NbSbO$_5$(010) surface (Cc) was studied in r2SCAN, where its E$_{surf}$ equals 0.89 J/m^2.